Relaxed structures from a DFT study of interstitial O near the interface of monoclinic ZrO2(001) on amorphous SiO2

They can include metastable forms and reference structures, such as a clean host or a free molecule. Learned potentials proposed many of the starting structures, and made any amorphous part.

A periodic cell (O179Si39Zr50), relaxed in r2SCAN:
268
Lattice="11.5549 0 0 0.1303 11.6515 0 0 0 26.6745" pbc="T T T"
O 10.621 1.882 0.103
O 0.583 4.144 0.051
O 2.93 8.736 0.106
O 8.047 8.94 0.112
O 3.507 11.437 0.066
O 1.221 6.82 0.219
O 6.226 4.214 0.307
O 2.815 2.314 0.505
O 0.62 9.401 0.507
O 7.525 0.299 0.616
O 9.766 5.358 0.555
Zr 5.756 11.509 0.672
O 5.517 7.075 0.784
Zr 3.585 6.841 0.988
Zr 10.111 9.097 0.992
Zr 0.822 2.27 1.244
Zr 7.844 4.542 1.236
Zr 9.218 0.808 1.403
Zr 4.791 3.232 1.397
Zr 0.169 5.646 1.597
Zr 2.459 10.204 1.56
Zr 6.903 8.064 1.676
O 1.229 0.337 1.793
O 8.404 2.732 1.82
O 3.671 4.939 1.765
O 5.943 9.826 1.895
O 10.773 7.44 2.038
O 5.53 1.478 2.372
O 10.227 10.798 2.423
O 7.83 6.228 2.479
O 0.938 3.828 2.563
O 3.341 8.454 2.588
O 8.72 8.744 2.739
O 10.927 1.771 2.766
O 6.369 4.06 2.841
O 1.754 6.337 2.832
O 3.927 11.071 2.784
O 3.574 2.885 3.246
O 8.21 0.575 3.292
O 10.435 5.176 3.253
O 1.276 9.832 3.285
O 5.959 7.661 3.515
Zr 0.238 0.021 3.691
Zr 7.227 2.332 3.715
Zr 2.669 4.668 3.74
Zr 9.602 7.044 3.746
Zr 4.906 9.444 3.773
Zr 4.029 1.08 4.04
Zr 1.814 8.02 4.149
Zr 8.768 10.407 4.113
Zr 10.967 3.401 4.18
Zr 6.399 5.752 4.188
O 1.978 0.796 4.439
O 8.955 3.061 4.546
O 4.39 5.441 4.5
O 6.744 10.12 4.487
O 11.351 7.605 4.615
O 5.923 1.347 5.057
O 1.33 3.681 5.133
O 10.651 10.655 5.08
O 8.305 5.993 5.153
O 3.692 8.334 5.185
O 11.272 1.491 5.386
O 6.688 3.825 5.419
O 9.062 8.466 5.413
O 4.445 10.824 5.377
O 2.116 6.134 5.452
O 3.638 2.087 5.931
O 1.392 9.073 5.947
O 10.595 4.451 5.993
O 8.37 11.431 5.952
O 6.027 6.665 6.087
Zr 1.629 1.755 6.339
Zr 6.361 11.059 6.336
Zr 8.568 4.098 6.399
Zr 3.985 6.417 6.424
Zr 10.965 8.695 6.399
Zr 5.379 2.784 6.743
Zr 10.003 0.427 6.751
Zr 0.797 5.114 6.824
Zr 7.786 7.417 6.827
Zr 3.152 9.743 6.777
O 6.808 9.212 7.143
O 2.184 11.548 7.087
O 9.091 2.276 7.196
O 4.425 4.58 7.178
O 11.455 6.931 7.308
O 6.27 1.072 7.694
O 10.982 10.375 7.698
O 1.669 3.397 7.755
O 8.658 5.713 7.831
O 4.046 8.039 7.803
O 0.128 1.298 8.026
O 7.099 3.656 8.04
O 4.85 10.609 7.976
O 2.492 5.965 8.095
O 9.457 8.263 8.092
O 8.898 0.09 8.57
O 4.313 2.457 8.575
O 2.026 9.379 8.555
O 11.236 4.746 8.677
O 6.728 7.104 8.732
Zr 8.005 1.903 8.966
Zr 3.361 4.25 9.035
Zr 5.732 8.893 9
Zr 1.116 11.21 8.955
Zr 10.335 6.583 9.148
Zr 4.761 0.614 9.315
Zr 0.17 2.933 9.433
Zr 9.478 9.926 9.42
Zr 7.173 5.265 9.486
Zr 2.525 7.623 9.499
O 2.746 0.264 9.708
O 7.473 9.618 9.788
O 5.152 4.935 9.899
O 9.736 2.447 9.963
O 0.558 7.13 10.017
O 6.654 0.858 10.304
O 11.363 10.225 10.278
O 2.038 3.219 10.36
O 4.457 7.822 10.428
O 9.039 5.458 10.511
O 7.423 3.336 10.594
O 5.199 10.326 10.581
O 0.491 1.006 10.669
O 2.872 5.653 10.713
O 9.797 7.994 10.797
O 4.361 1.645 11.108
O 2.13 8.902 11.178
O 9.055 11.048 11.22
O 11.347 3.93 11.338
O 6.761 6.181 11.543
Zr 2.366 1.227 11.588
Zr 9.3 3.659 11.689
Zr 4.757 5.97 11.692
Zr 7.131 10.547 11.685
Zr 6.191 2.227 11.838
Zr 0.135 8.306 11.815
Zr 10.857 11.626 11.95
Zr 3.885 9.542 11.955
Zr 1.561 4.648 12.118
Zr 8.476 7.07 12.416
O 7.601 8.831 12.434
O 2.994 11.218 12.385
O 5.047 3.902 12.534
O 1.499 6.941 12.712
O 11.072 9.88 12.791
O 9.698 1.668 12.905
O 2.571 2.916 12.911
O 7.261 0.678 12.958
O 4.07 7.75 13.032
O 7.658 3.093 13.127
O 9.462 4.916 13.241
O 5.465 10.629 13.176
O 10.544 7.088 13.279
O 0.6 0.535 13.395
O 3.34 5.425 13.355
O 4.856 1.661 13.626
Si 4.035 3.15 13.586
Si 8.294 1.721 13.724
Si 2.799 6.926 13.672
O 0.495 4.827 13.767
Si 10.687 5.617 14.062
Si 5.044 0.122 14.286
O 7.935 6.894 14.343
O 1.625 9.787 14.396
Si 0.755 11.193 14.658
O 3.89 3.506 15.111
O 3.827 11.426 15.054
O 2.509 7.439 15.171
O 8.223 1.674 15.347
O 10.84 10.766 15.253
O 6.127 0.255 15.469
O 10.531 5.508 15.682
O 9.364 8.569 15.748
Si 1.849 8.818 15.702
Si 8.166 7.467 15.815
O 1.375 0.21 15.962
Si 6.9 1.403 16.296
O 0.386 8.629 16.346
Si 10.563 9.506 16.25
O 6.845 8.146 16.423
Si 2.951 11.259 16.386
O 6.029 2.774 16.465
Si 4.639 3.62 16.52
O 4.825 5.214 16.732
O 2.806 9.666 16.711
O 8.494 6.317 16.946
Si 9.965 5.71 17.194
O 3.471 0.399 17.623
O 3.59 3.048 17.595
O 1.857 6.33 17.634
O 4.697 7.743 17.711
O 10.19 10.094 17.692
O 7.206 0.821 17.77
Si 6.168 8.452 17.845
Si 4.418 6.168 17.972
O 10.875 6.822 17.958
O 6.331 10.041 18.004
O 9.974 4.452 18.258
Si 3.114 1.763 18.434
O 2.913 5.892 18.568
O 1.533 1.76 18.723
Si 0.686 6.569 18.782
Si 7.057 11.241 18.812
O 5.299 5.638 19.209
O 6.785 7.809 19.221
Si 10.093 10.682 19.178
O 10.858 0.371 19.296
O 8.506 10.902 19.476
Si 10.725 4.302 19.73
O 0.49 5.237 19.674
O 1.06 7.829 19.683
Si 0.394 1.437 19.831
O 3.977 1.795 19.782
O 5.975 11.558 19.964
O 11.123 2.789 20.067
Si 6.313 6.524 20.091
O 10.74 9.627 20.226
O 7.575 5.606 20.424
O 1.828 10.152 20.532
Si 0.64 9.039 20.635
Si 4.813 0.841 20.77
O 9.877 4.779 21.027
O 1.15 0.934 21.194
O 5.526 6.888 21.476
O 3.669 0.002 21.597
O 5.805 1.771 21.626
Si 2.203 11.305 21.626
Si 8.433 5.039 21.663
O 5.271 4.284 22.033
O 7.774 3.636 22.203
O 0.555 8.551 22.177
Si 6.265 3.071 22.442
Si 5.103 5.795 22.601
O 8.444 6.197 22.822
O 1.738 10.707 23.084
O 3.62 5.926 23.174
Si 0.781 9.432 23.51
O 6.09 5.937 23.881
O 6.097 2.576 23.981
Si 7.504 6.66 24.078
O 10.915 9.924 24.076
O 7.266 8.238 24.316
O 10.241 0.731 24.403
O 1.733 4.802 24.41
O 11.407 3.017 24.47
O 3.57 1.487 24.64
Si 3.258 5.261 24.618
O 8.403 10.515 24.559
O 1.393 8.491 24.669
O 10.792 5.522 24.824
Si 9.926 10.891 24.883
Si 4.835 2.498 24.966
O 4.156 3.957 25.001
Si 0.369 4.413 25.118
Si 11.227 1.643 25.261
Si 7.4 9.501 25.346
O 8.222 6.077 25.422
O 1.162 1.065 25.709
O 3.504 6.298 25.78
O 6.055 10.279 25.76
Si 9.787 6.256 25.853
Si 2.794 1.114 26.021
O 10.239 7.769 26.076
Si 1.432 8.305 26.266
O 5.271 1.879 26.419
O 10.075 10.887 26.503

A periodic cell (O179Si39Zr50), relaxed in r2SCAN:
268
Lattice="11.5549 0 0 0.1303 11.6515 0 0 0 26.6745" pbc="T T T"
O 10.621 1.882 0.102
O 0.583 4.144 0.051
O 2.931 8.736 0.106
O 8.047 8.941 0.112
O 3.506 11.437 0.066
O 1.221 6.82 0.219
O 6.226 4.214 0.306
O 2.815 2.314 0.504
O 0.62 9.402 0.507
O 7.525 0.299 0.616
O 9.766 5.358 0.555
Zr 5.756 11.509 0.671
O 5.517 7.075 0.783
Zr 3.585 6.842 0.988
Zr 10.111 9.097 0.992
Zr 0.822 2.27 1.244
Zr 7.844 4.543 1.236
Zr 9.218 0.808 1.403
Zr 4.79 3.232 1.397
Zr 0.169 5.647 1.597
Zr 2.459 10.205 1.56
Zr 6.903 8.064 1.676
O 1.229 0.338 1.792
O 8.404 2.732 1.819
O 3.671 4.939 1.764
O 5.943 9.827 1.895
O 10.773 7.441 2.038
O 5.53 1.478 2.372
O 10.227 10.798 2.423
O 7.831 6.228 2.479
O 0.938 3.828 2.563
O 3.341 8.454 2.588
O 8.72 8.744 2.739
O 10.927 1.772 2.765
O 6.369 4.06 2.84
O 1.753 6.338 2.831
O 3.927 11.072 2.784
O 3.574 2.885 3.246
O 8.21 0.576 3.292
O 10.435 5.177 3.253
O 1.276 9.832 3.284
O 5.959 7.661 3.514
Zr 0.238 0.022 3.691
Zr 7.227 2.332 3.715
Zr 2.669 4.668 3.739
Zr 9.602 7.045 3.746
Zr 4.907 9.444 3.772
Zr 4.029 1.08 4.04
Zr 1.813 8.02 4.149
Zr 8.768 10.407 4.112
Zr 10.967 3.401 4.179
Zr 6.399 5.752 4.188
O 1.978 0.796 4.438
O 8.955 3.061 4.545
O 4.39 5.441 4.499
O 6.744 10.12 4.487
O 11.351 7.606 4.615
O 5.923 1.347 5.057
O 1.33 3.681 5.133
O 10.651 10.655 5.08
O 8.305 5.994 5.152
O 3.692 8.334 5.185
O 11.272 1.491 5.385
O 6.688 3.825 5.419
O 9.062 8.467 5.412
O 4.445 10.825 5.377
O 2.116 6.135 5.452
O 3.638 2.088 5.93
O 1.393 9.073 5.946
O 10.595 4.452 5.993
O 8.37 11.431 5.952
O 6.027 6.665 6.086
Zr 1.629 1.755 6.339
Zr 6.361 11.059 6.335
Zr 8.568 4.098 6.399
Zr 3.985 6.417 6.424
Zr 10.965 8.695 6.399
Zr 5.379 2.784 6.742
Zr 10.003 0.428 6.751
Zr 0.797 5.115 6.824
Zr 7.786 7.417 6.827
Zr 3.152 9.744 6.777
O 6.808 9.212 7.143
O 2.184 11.549 7.086
O 9.092 2.276 7.195
O 4.426 4.581 7.177
O 11.455 6.931 7.307
O 6.27 1.073 7.694
O 10.982 10.376 7.697
O 1.67 3.398 7.754
O 8.658 5.713 7.831
O 4.046 8.039 7.802
O 0.128 1.298 8.025
O 7.099 3.656 8.04
O 4.851 10.609 7.976
O 2.492 5.966 8.095
O 9.457 8.263 8.092
O 8.898 0.09 8.569
O 4.313 2.458 8.575
O 2.026 9.379 8.554
O 11.236 4.747 8.677
O 6.728 7.104 8.731
Zr 8.005 1.903 8.966
Zr 3.361 4.25 9.034
Zr 5.732 8.894 9
Zr 1.116 11.211 8.955
Zr 10.335 6.583 9.148
Zr 4.762 0.615 9.314
Zr 0.171 2.933 9.433
Zr 9.478 9.927 9.42
Zr 7.173 5.265 9.485
Zr 2.525 7.624 9.499
O 2.746 0.265 9.708
O 7.473 9.617 9.789
O 5.152 4.936 9.899
O 9.736 2.447 9.962
O 0.558 7.13 10.016
O 6.655 0.859 10.304
O 11.363 10.226 10.278
O 2.038 3.219 10.36
O 4.458 7.823 10.428
O 9.04 5.458 10.51
O 7.423 3.337 10.594
O 5.199 10.326 10.581
O 0.491 1.006 10.668
O 2.872 5.653 10.712
O 9.797 7.994 10.796
O 4.362 1.645 11.108
O 2.13 8.903 11.178
O 9.055 11.049 11.219
O 11.347 3.93 11.337
O 6.761 6.183 11.542
Zr 2.367 1.227 11.587
Zr 9.3 3.659 11.689
Zr 4.757 5.97 11.692
Zr 7.131 10.547 11.685
Zr 6.191 2.228 11.838
Zr 0.135 8.306 11.815
Zr 10.857 11.626 11.949
Zr 3.885 9.543 11.954
Zr 1.561 4.648 12.118
Zr 8.476 7.071 12.417
O 7.605 8.833 12.436
O 2.994 11.219 12.385
O 5.048 3.903 12.533
O 1.499 6.941 12.711
O 11.072 9.88 12.79
O 9.698 1.668 12.905
O 2.572 2.916 12.91
O 7.261 0.679 12.957
O 4.07 7.751 13.032
O 7.658 3.094 13.126
O 9.462 4.918 13.24
O 5.465 10.63 13.176
O 10.545 7.089 13.279
O 0.599 0.535 13.395
O 3.34 5.425 13.355
O 4.856 1.661 13.625
Si 4.035 3.15 13.585
Si 8.294 1.721 13.724
Si 2.799 6.926 13.672
O 0.495 4.827 13.766
Si 10.686 5.618 14.062
Si 5.044 0.122 14.285
O 7.934 6.894 14.344
O 1.624 9.787 14.396
Si 0.754 11.193 14.658
O 3.89 3.507 15.111
O 3.826 11.427 15.054
O 2.509 7.439 15.171
O 8.223 1.674 15.347
O 10.839 10.765 15.253
O 6.127 0.255 15.469
O 10.531 5.508 15.682
O 9.364 8.568 15.749
Si 1.849 8.818 15.702
Si 8.166 7.466 15.815
O 1.374 0.21 15.962
Si 6.899 1.403 16.296
O 0.386 8.629 16.345
Si 10.562 9.505 16.25
O 6.845 8.146 16.423
Si 2.951 11.259 16.386
O 6.029 2.773 16.465
Si 4.638 3.62 16.52
O 4.825 5.214 16.733
O 2.805 9.666 16.71
O 8.494 6.316 16.946
Si 9.965 5.709 17.194
O 3.471 0.399 17.623
O 3.59 3.048 17.595
O 1.857 6.329 17.634
O 4.696 7.743 17.712
O 10.19 10.093 17.693
O 7.206 0.821 17.769
Si 6.168 8.452 17.845
Si 4.418 6.168 17.973
O 10.876 6.822 17.957
O 6.33 10.041 18.004
O 9.973 4.452 18.258
Si 3.114 1.763 18.433
O 2.912 5.892 18.569
O 1.532 1.76 18.723
Si 0.686 6.569 18.782
Si 7.056 11.241 18.812
O 5.299 5.638 19.209
O 6.784 7.809 19.222
Si 10.092 10.681 19.178
O 10.858 0.371 19.297
O 8.505 10.902 19.475
Si 10.725 4.301 19.731
O 0.49 5.237 19.674
O 1.06 7.828 19.683
Si 0.393 1.436 19.831
O 3.977 1.796 19.782
O 5.975 11.559 19.964
O 11.122 2.789 20.067
Si 6.313 6.524 20.092
O 10.739 9.626 20.226
O 7.575 5.606 20.425
O 1.827 10.152 20.532
Si 0.64 9.038 20.635
Si 4.812 0.841 20.77
O 9.876 4.778 21.027
O 1.15 0.934 21.194
O 5.526 6.888 21.477
O 3.668 0.002 21.596
O 5.804 1.771 21.626
Si 2.203 11.305 21.626
Si 8.433 5.039 21.663
O 5.271 4.284 22.033
O 7.774 3.636 22.203
O 0.554 8.551 22.177
Si 6.264 3.071 22.442
Si 5.103 5.796 22.602
O 8.444 6.196 22.823
O 1.737 10.707 23.084
O 3.62 5.926 23.174
Si 0.781 9.432 23.51
O 6.09 5.937 23.882
O 6.097 2.577 23.982
Si 7.504 6.66 24.079
O 10.914 9.924 24.076
O 7.266 8.238 24.316
O 10.241 0.731 24.403
O 1.732 4.803 24.41
O 11.407 3.017 24.47
O 3.57 1.487 24.639
Si 3.258 5.261 24.618
O 8.403 10.515 24.559
O 1.393 8.491 24.669
O 10.791 5.522 24.824
Si 9.925 10.892 24.883
Si 4.835 2.498 24.966
O 4.155 3.957 25
Si 0.369 4.413 25.118
Si 11.227 1.643 25.261
Si 7.4 9.501 25.345
O 8.221 6.077 25.423
O 1.162 1.064 25.709
O 3.504 6.298 25.78
O 6.055 10.279 25.76
Si 9.787 6.256 25.853
Si 2.794 1.114 26.021
O 10.239 7.769 26.076
Si 1.432 8.305 26.266
O 5.271 1.879 26.419
O 10.075 10.887 26.502

A periodic cell (O179Si39Zr50), relaxed in r2SCAN:
268
Lattice="11.5549 0 0 0.1303 11.6515 0 0 0 26.6745" pbc="T T T"
O 10.622 1.863 0.109
O 0.558 4.14 0.058
O 2.924 8.725 0.1
O 8.035 8.927 0.112
O 3.492 11.426 0.066
O 1.184 6.836 0.179
O 6.233 4.209 0.318
O 2.802 2.303 0.497
O 9.767 5.38 0.547
O 0.62 9.411 0.49
O 7.524 0.28 0.631
Zr 5.75 11.5 0.688
O 5.491 7.076 0.79
Zr 3.559 6.839 0.999
Zr 10.106 9.101 0.982
Zr 0.82 2.271 1.247
Zr 7.853 4.538 1.239
Zr 9.213 0.806 1.403
Zr 4.794 3.231 1.412
Zr 0.163 5.656 1.588
Zr 2.449 10.199 1.554
Zr 6.892 8.051 1.675
O 1.223 0.336 1.793
O 8.404 2.727 1.822
O 3.67 4.931 1.774
O 5.939 9.816 1.904
O 10.765 7.445 2.03
O 5.531 1.475 2.395
O 10.22 10.796 2.41
O 7.822 6.223 2.478
O 0.932 3.831 2.564
O 3.333 8.458 2.59
O 8.71 8.741 2.739
O 10.923 1.77 2.768
O 6.366 4.053 2.848
O 1.76 6.343 2.809
O 3.925 11.069 2.784
O 10.427 5.176 3.244
O 8.208 0.573 3.299
O 3.561 2.876 3.25
O 1.263 9.827 3.277
O 5.949 7.651 3.518
Zr 0.23 0.018 3.688
Zr 7.215 2.322 3.724
Zr 2.659 4.662 3.736
Zr 9.592 7.043 3.741
Zr 4.899 9.438 3.776
Zr 4.021 1.072 4.049
Zr 1.805 8.021 4.146
Zr 8.754 10.402 4.11
Zr 10.957 3.4 4.178
Zr 6.388 5.745 4.192
O 1.97 0.78 4.449
O 8.946 3.059 4.547
O 4.38 5.426 4.509
O 6.733 10.11 4.496
O 11.343 7.604 4.606
O 5.913 1.338 5.07
O 1.32 3.673 5.137
O 8.292 5.988 5.149
O 10.636 10.652 5.07
O 3.682 8.325 5.19
O 11.261 1.486 5.383
O 6.676 3.813 5.43
O 2.101 6.128 5.444
O 9.052 8.458 5.414
O 4.435 10.817 5.385
O 3.626 2.084 5.939
O 1.381 9.077 5.938
O 10.584 4.443 5.993
O 8.355 11.424 5.952
O 6.012 6.659 6.092
Zr 1.615 1.748 6.341
Zr 6.35 11.051 6.348
Zr 8.557 4.088 6.402
Zr 3.97 6.406 6.426
Zr 10.955 8.686 6.395
Zr 9.989 0.422 6.744
Zr 5.365 2.772 6.755
Zr 0.786 5.106 6.825
Zr 7.772 7.408 6.827
Zr 3.142 9.735 6.782
O 2.189 11.549 7.107
O 9.075 2.268 7.202
O 4.416 4.573 7.194
O 6.8 9.205 7.16
O 11.431 6.916 7.294
O 6.252 1.064 7.704
O 10.963 10.37 7.683
O 1.66 3.388 7.766
O 8.64 5.706 7.823
O 4.032 8.028 7.812
O 0.114 1.289 8.014
O 4.836 10.595 7.992
O 7.085 3.647 8.052
O 2.474 5.96 8.088
O 9.44 8.251 8.093
O 2 9.362 8.54
O 8.87 0.075 8.56
O 4.296 2.443 8.598
O 11.226 4.737 8.68
O 6.713 7.088 8.741
Zr 7.979 1.887 8.971
Zr 3.342 4.24 9.039
Zr 5.715 8.877 9.013
Zr 1.1 11.198 8.952
Zr 10.312 6.566 9.144
Zr 4.729 0.599 9.343
Zr 0.154 2.916 9.438
Zr 9.441 9.917 9.404
Zr 7.159 5.251 9.49
Zr 2.508 7.617 9.5
O 2.727 0.212 9.761
O 7.452 9.586 9.812
O 5.141 4.932 9.915
O 9.716 2.417 9.974
O 0.532 7.154 9.987
O 6.63 0.838 10.309
O 11.321 10.21 10.256
O 2.027 3.189 10.381
O 4.437 7.797 10.449
O 9.021 5.42 10.481
O 0.465 0.986 10.627
O 7.399 3.31 10.606
O 5.187 10.305 10.597
O 2.849 5.631 10.689
O 9.763 7.969 10.812
O 4.345 1.604 11.154
O 2.106 8.943 11.157
O 9.017 11.05 11.203
O 11.329 3.902 11.337
Zr 2.319 1.206 11.631
O 6.751 6.174 11.603
Zr 9.277 3.648 11.688
Zr 4.742 5.963 11.693
Zr 7.103 10.533 11.705
Zr 0.104 8.326 11.78
Zr 6.177 2.2 11.852
Zr 10.806 11.645 11.907
Zr 3.854 9.552 11.97
Zr 1.564 4.625 12.107
O 5.021 3.851 12.511
Zr 8.475 7.084 12.474
O 7.587 8.829 12.476
O 3.046 11.242 12.47
O 1.472 6.944 12.623
O 11.064 9.922 12.763
O 9.682 1.658 12.933
O 7.249 0.672 12.965
O 2.566 2.906 12.965
O 7.647 3.087 13.143
O 4.011 7.795 13.081
O 0.683 0.634 13.237
O 9.432 4.966 13.197
O 5.457 10.588 13.198
O 3.305 5.46 13.319
O 10.563 7.117 13.273
Si 4.051 3.104 13.604
Si 2.726 6.945 13.642
O 4.782 1.583 13.729
O 0.479 4.84 13.733
Si 8.273 1.712 13.752
Si 10.672 5.632 14.029
O 1.599 9.871 14.321
Si 5.022 0.026 14.355
O 8.144 6.998 14.47
Si 0.817 11.335 14.533
O 4.112 3.707 15.051
O 2.289 7.436 15.126
O 10.853 11.064 15.091
O 3.938 11.177 15.27
O 8.187 1.676 15.378
O 6.19 0.15 15.452
O 10.495 5.438 15.63
Si 1.593 8.828 15.584
O 9.009 9.194 15.673
O 1.469 0.337 15.81
Si 8.29 7.735 15.883
O 11.589 8.669 15.97
Si 10.435 9.826 16.061
Si 6.894 1.288 16.337
Si 2.849 11.159 16.447
O 6.83 7.915 16.531
O 5.922 2.572 16.599
Si 4.574 3.483 16.566
O 2.425 9.609 16.749
O 4.803 4.981 17.098
O 9.118 6.969 17.077
O 3.277 2.795 17.241
Si 10.334 5.91 17.166
O 10.422 10.402 17.554
O 0.15 6.61 17.672
O 4.594 7.619 17.707
O 3.169 0.248 17.811
O 7.263 0.629 17.768
Si 6.064 8.309 17.881
O 6.186 9.915 18.006
Si 4.196 6.088 18.108
O 2.607 5.948 18.234
Si 2.684 1.731 18.283
O 10.063 4.74 18.298
O 1.089 1.708 18.515
Si 7.075 11.032 18.78
Si 1.194 6.367 18.877
Si 10.116 10.579 19.115
O 6.649 7.71 19.285
O 8.508 10.498 19.328
O 4.64 1.883 19.543
O 4.912 5.736 19.509
O 10.57 0.358 19.579
O 1.366 7.718 19.732
Si 0.163 1.457 19.838
O 3.216 2.196 19.772
Si 10.737 4.414 19.77
O 0.616 5.173 19.806
O 10.884 9.421 19.951
O 10.953 2.85 20.084
O 6.168 11.43 20.057
Si 6.163 6.473 20.205
O 7.404 5.476 20.421
O 1.867 10.19 20.423
Si 0.78 8.977 20.532
Si 5.018 0.804 20.755
O 9.84 4.943 21.011
O 1.101 0.972 21.093
O 3.676 0.123 21.396
Si 2.213 11.374 21.493
Si 8.373 5.051 21.646
O 5.577 6.875 21.671
O 5.933 1.663 21.759
O 5.316 4.217 22.113
O 0.613 8.604 22.103
O 7.835 3.614 22.242
Si 6.34 3.023 22.515
Si 5.115 5.72 22.711
O 8.335 6.219 22.792
O 1.79 10.764 22.969
O 3.608 5.842 23.209
Si 0.831 9.494 23.435
O 6.064 5.857 24.018
O 10.956 9.976 23.999
O 6.152 2.575 24.067
Si 7.455 6.648 24.101
O 7.192 8.221 24.335
O 10.206 0.736 24.404
O 1.724 4.735 24.427
O 11.354 3.015 24.479
O 8.419 10.457 24.534
O 1.422 8.572 24.631
O 3.602 1.46 24.651
Si 3.239 5.205 24.659
O 10.798 5.537 24.816
Si 9.934 10.873 24.852
Si 4.857 2.475 25.006
O 4.153 3.92 25.064
Si 0.343 4.4 25.124
Si 11.208 1.632 25.259
Si 7.389 9.489 25.345
O 8.235 6.087 25.416
O 1.157 1.06 25.676
O 3.469 6.266 25.802
Si 9.794 6.277 25.842
O 6.061 10.297 25.762
Si 2.784 1.102 26.014
O 10.239 7.795 26.048
Si 1.427 8.323 26.229
O 5.276 1.86 26.462
O 10.077 10.866 26.473
